Calculated properties

formula, symmetry, case, theory, remark, result
gas-phase reaction between WCl6 and GeH3 yielding WCl5 and GeH3Cl by abstraction, -, -, PBE0-D3(BJ)//ωB97X-D3(BJ), the same calculation in ωB97M-V missed its lab check on transition metals' reaction enthalpies; strong spin-orbit coupling is left out, heat of reaction ΔH at 298 K -185.9 kJ/mol
α-Al2O3, R-3c, "vanadium (V, which isn't a vacancy) on Al's site, charge 0, spin 1, about C3 symmetry, nucleus: O with 3 Al at 1.84 to 1.97 Å and 1 V at 1.95 Å, 1.95 Å from the atom with the most spin, mean of 3 alike", hybrid DFT (HSE06), -, N_p↑ − N_p↓ in the atom's PAW sphere 0.005 electrons
ALD surface step MoF5* + Al* → MoF4* + AlF* on Mo(110) with 14.3 nm⁻² of preadsorbed Al, -, supercell area of 1.12 nm², r2SCAN+rVV10//rev-vdW-DF2, the same calculation in rev-vdW-DF2 missed its lab check on clean surfaces' barriers; the clean surface's value is doubtful, "ΔE_a,app (covered − clean), with gas-phase reference states 0.90 eV"
"W/o-HfO2/W stack in short circuit ((001)-oriented Pca2_1 film, (110)-oriented metal)", -, "8 cation planes thick, bcc W strained to fit the film, abrupt single-domain model, polarization counted from cubic fluorite, with 1/2 N added for each outermost cation at its top interface, at the top electrode", PBEsol on r2SCAN+rVV10 geometries, the same calculation in r2SCAN+rVV10 missed its lab check; includes any change in the interface's bonding, change in the interfacial barrier E_C − E_F on ferroelectric switching (P away from minus toward the electrode) -0.05 eV
"O-site vacancy in amorphous quaternary In–Ga–Sn–O, In:Ga:Sn = 4:1:1", -, -, HISS, "a learned potential made the glass; not checked against measurements; leaves out sites that trap nothing; some of its traps are shallow in r2SCAN, and may ionise in a larger cell", "σ of ε(+2/0) over sites 0.50 eV; site-to-site variation (standard deviation) of the +2/0 level, after any energetically favorable hop at each charge 0.55 eV; inter-site standard deviation of the ε(+2/0) transition level, same-site charge states 0.32 eV"
C, #227, "nearest-neighbor C_{i}–Ge_{C} pair, charge -2, atom: Ge with 5 C at 1.80 to 2.05 Å, part of the defect", r2SCAN ΔSCF, such values missed their lab check; one k-point can split like atoms by about 0.3 eV, Ge 2p XPS chemical shift vs. Ge on the C site (q = 0) -2.64 eV; Ge 2p initial-state CLS vs. Ge_C (q = 0) -2.61 eV; final-state contribution to the Ge 2p core-level shift relative to Ge on the C site in charge state 0 -0.03 eV
"ZrN(100), starting from the clean surface, with 9.5 N per nm² each exchanged for 3 F", -, 0.84 nm² supercell, r2SCAN+rVV10, "a rebuilt layer, which a real surface needn't reach; its electronic state is in doubt", "⟨q_Bader⟩, added F, CN_Zr = 2 -0.74 e; r(F-Zr), average bond length for added F atoms bonded to 2 Zr 2.111 Å"
anatase TiO2, -, "Au_{i} diffusion, path: the lowest for long-range travel, charge +1", DFT (r2SCAN), not checked against measurements, "migration energy ΔE_m 1.05 eV; migration volume (positive if pressure raises the barrier) 2.9 Å3; rate of change of the diffusion barrier with equibiaxial tensile strain in the (001) plane -73 meV/%; min. dE_m/dε over orientations (uniaxial stress ∥ [100], tensile ε > 0) -168 meV/%; maximum strain derivative of the migration barrier over orientations, uniaxial stress along [100] (tensile strain positive) 109 meV/%"
"initially bare GaN(10-10), after replacing 3.0 N per nm² by 3 Br each", -, "reaction N(surface) + 3/2 Br2(g) → 3 Br(surface) + 1/2 N2(g), 0.99 nm² cell", r2SCAN+rVV10, "not checked against measurements; a rebuilt layer, which a real surface needn't reach", "cumulative average reaction energy up to this coverage, starting from zero -4.58 eV"
"Mn/Cu(110) (single adatom, 3% biaxial tensile strain)", -, -, r2SCAN+rVV10, "the adatom is metastable, as it's lower once it enters or rearranges the surface", exchange-reaction energy with a surface atom -0.192 eV
clean Ag(111), -, "ordered monolayer of C6H6O (R-OH → RO* + ½ H2, R = phenyl), 2-molecule cell, 4.63 molecules/nm²", r2SCAN+rVV10 on rev-vdW-DF2 geometries, this kind of calculation missed its lab check; such changes were mostly too negative, coating-induced work function change 0.01 eV
"a single Y adatom on TiN(111), with a full layer of O in the places of the next N", -, -, rev-vdW-DF2, the same calculation in r2SCAN+rVV10 missed its lab check on metal adatoms; an idealized termination, energy of adsorption from the free atom (negative for stable adsorption) -6.421 eV
rhombohedral Bi2Se3, R-3m, "interstitial B, with the pure elements as reservoirs", rev-vdW-DF2 with HSE06 band edges, a lower state may be missing; not checked against measurements, midgap formation energy 0.98 eV; ground-state defect charge for E_F − E_V = E_g/2 3 e
partially F-terminated AlN(0001) (three F to every four top Al atoms), -, "surface Al atom (bonded to 3 N; 2.0 Å below the adsorbate-free surface's top heavy atom) beside reacted ZnEt2 (split into C2H5Zn (on F) and C2H5 (on Al)), adsorbed at an areal density of 1.00/nm²", PBEsol ΔSCF on r2SCAN+rVV10 geometries, "its lab check passed, but had no case like this; the slab has an unscreened polarization field; the slab's own field lowers the top's lines by roughly 0.55 eV against the substrate's; its calibration, in a metal, may not carry over; other products may be lower; less sure, as electrons probably drifted into a level that the hole pulls down", "Al 2p3/2 BE (vs. E_vac of the adsorbate-free surface, one-point calibration to experiment) 80.67 eV"
V_O with NH added near the interface between amorphous Al2O3 and β-Ga2O3(-201), -, "in the amorphous Al2O3, 1.1 Å away from interface 1", hybrid DFT (HSE06), one site in one model; a lower structure may be missing; the passivant doesn't stay bonded at the defect; includes a wider rearrangement of the stack; not checked against measurements, binding energy (positive if bound) relative to a free NH radical (Fermi level at the VBM of β-Ga2O3) 6.76 eV
gaseous nacnac, -, "name: the neutral radical of the N,N'-dimethyl-2,4-pentanediiminato ligand", binary-encounter-Bethe (BEB) theory on G0W0 levels//ωB97X-D3(BJ), not checked against measurements, electron-impact ionisation rate coefficient for Maxwellian electrons at kT = 2 eV 6.8e-16 m³/s; electron-impact ionisation rate coefficient for Maxwellian electrons at kT = 3 eV 5e-15 m³/s; electron-impact ionisation rate coefficient for Maxwellian electrons at kT = 5 eV 3.1e-14 m³/s; electron-impact ionisation rate coefficient for Maxwellian electrons at kT = 10 eV 1.6e-13 m³/s